Task: estimate the BEEF-vdW on rev-vdW-DF2 geometries result for an ordered monolayer of the carboxylic acid C12H24O2 (R-COOH → RCOO* + ½ H2, R = undecyl) on clean Ni(111) single-crystal surface (Γ = 3.85 molecules nm⁻², 1/cell) (remark: not checked against measurements; uncertain by about 0.2 μB).
Answer: coating-induced spin moment change of the ferromagnetic slab 0.2 μB per molecule